DFT results

crystal	symmetry	system	functional	result
AlGa2In4As7	Cm, monoclinic	-	DFT-r2SCAN	lattice constant a 7.252 Å; lattice constant b 4.187 Å; lattice constant c 24.12 Å
Al2Ga2AsSb3	P-4m2, tetragonal	-	DFT-r2SCAN	lattice constant a 4.276 Å; lattice constant c 12.07 Å
Ag4TeO4S	P2_13, cubic	zinc-for-silver substitution (3-fold site), substitution level 1/16	DFT-r2SCAN	lattice constant a 8.732 Å; mean distance from the doped site to its 3 nearest neighbours 2.031 Å; change in volume per atom -0.315 %
In3AlP2As2	P3m1	Se substituting for As (next to 4 In), 1 in 8	DFT-r2SCAN	lattice constant a 4.168 Å; lattice constant c 13.75 Å; mean distance from the doped site to its 4 nearest neighbours 2.724 Å; change in volume per atom 0.836 %
Zr12HfMg3	P4/mmm, tetragonal	-	DFT-r2SCAN	lattice constant a 4.500 Å; lattice constant c 17.92 Å
ordered CdS0.75Te0.25	Pm, monoclinic	thallium-for-cadmium substitution (site 2 of 4), substitution level 1/16	DFT-r2SCAN	lattice constant a 7.017 Å; lattice constant b 4.304 Å; lattice constant c 7.440 Å; mean distance from the doped site to its 4 nearest neighbours 2.798 Å; change in volume per atom 1.686 %
ordered Ge0.75Si0.25	R3m, rhombohedral	indium-for-germanium substitution (site 4 of 12), substitution level 1/36	DFT-r2SCAN	lattice constant a 3.983 Å; lattice constant c 77.87 Å; mean distance from the doped site to its 4 nearest neighbours 2.554 Å; change in volume per atom 1.065 %
La4N2Se3	C2/c, monoclinic	germanium-for-nitrogen substitution, doped with 12.5% germanium	DFT-r2SCAN	lattice constant a 13.41 Å; lattice constant b 10.40 Å; lattice constant c 6.850 Å; mean distance from the doped site to its 4 nearest neighbours 2.830 Å; change in volume per atom 3.689 %